Simulation summary

Mo$_3$WS$_3$Te$_5$ (Cm, no. 8) was studied in r²SCAN+rVV10, where its shortest distance from W to its first shell of neighbours equals 2.381 Å and its longest distance from W to its first shell of neighbours equals 2.381 Å.
Fe$_4$B$_3$ (C2/c, no. 15) was studied in PET-OMat-S (machine-learned potential), where its bulk modulus equals 233 GPa.
Within DFT (LDA), Sn$_2$Cs$_2$Cl$_3$Br$_3$ (P-4m2, no. 115) (uniaxially strained by +1.2% along [100]) is found to have a volume of 34.9 Å³ per atom.
Within PBE+U, VLiNaF$_6$ (P1, no. 1) is found to have a formation energy of -3.15 eV per atom.
Within optB88-vdW, NbSiC2 (P63mc) (at 10 GPa) is found to have a volume of 12.0 Å³ per atom.
TaLi$_2$AsO$_6$ (R3, no. 146) was studied in DFT (LDA) (remark: doubtful: it includes the strain energy of another functional's geometry), where its formation energy equals -2.50 eV per atom.
Re$_4$Y$_2$SiGeC$_2$ (Amm2, no. 38) ((001) in-plane biaxial strain of +2.4%) was studied in DFT-PBE, where its volume equals 16.4 Å³ per atom.
Within DFT-PBEsol, GaAuIn$_2$P$_4$ (Pmm2, no. 25) ((100) in-plane biaxial strain of +1.2%) is found to have a longest distance from Ga to its first shell of neighbours of 2.394 Å and a strain normal to the (100) plane of -0.945 %.
Within PBE+D3(BJ), SbAlSe$_2$Te (R3m, no. 160) is found to have a lowest optical phonon at the zone centre (negative if imaginary) of 50.13 cm⁻¹.
Within DFT (LDA), ilmenite sodium antimonate (R-3, no. 148) ((0001) in-plane biaxial strain of -0.5%) (remark: doubtful) is found to have a hole mass (harmonic mean over directions) of 4.600 m_e.
Within EAM (force field), Ni$_4$Pt (R-3m, no. 166) ((0001) in-plane biaxial strain of +2%) is found to have a volume of 11.9 Å³ per atom.
Within MACE-MPA-0+D3(BJ) (machine-learned potential), Y2InGaO6 (R3) is found to have a volume of 13.0 Å³ per atom.